First-principles data

| Crystal | Space group | System | Functional | Remark | Total spin magnetic moment of the cell [μ_B] | Largest on-site spin moment [μ_B] |
|---|---|---|---|---|---|---|
| Zn₃CdO₄ | P3m1 | neutral vacancy on the Zn sublattice (site 1 of 3), 32-atom host supercell | DFT-PBE | doubtful: the moment doesn't fit the electron count, so bands are partly filled on this k-mesh | 1.836 | 0.351 |
| CdHgZnS3 | P3m1 | Ag substituting for Cd (site 2 of 2), 25% Ag | DFT-PBE | doubtful | 0.153 | 0.033 |
| In4Ga2P3Sb3 | Pmm2 | Si substituting for Sb (site 1 of 3), 1 in 6 | DFT (LDA) | doubtful | 0.000 | 0.000 |
| AlGa₂In₃P₆ | P3m1 | neutral vacancy on the Ga sublattice (site 1 of 2), 36-atom host supercell | PBE+D4 | doubtful: the moment doesn't fit the electron count, so bands are partly filled on this k-mesh | 1.238 | 0.443 |